DFT results

| formula | symmetry | system | functional | remark | shortest distance from Fe to its first shell of neighbours [Å] |
|---|---|---|---|---|---|
| Fe2BiSbO8 | No. 71 | +0.8% uniaxial strain along [100] | HSE06 hybrid DFT | doubtful: two programs disagree under PBEsol | 2.012 |